Calculations on Sr2Ga3Al4Si (space group P-4m2, No. 115) with r2SCAN yield a field gradient Vzz (Sr) of 1.45 ×10²¹ V/m², a field gradient's asymmetry (Sr) of 0.47, a quadrupole coupling size (Sr) of 10.7 MHz, a highest NQR line (Sr) of 1.75 MHz, a field gradient Vzz (Si) of -3.59 ×10²¹ V/m² and a field gradient's asymmetry (Si) of 0.00. With r2SCAN, we obtain for La3NiAl4 (space group Pmmn, No. 59) a states at the Fermi level of 0.64 per eV per atom.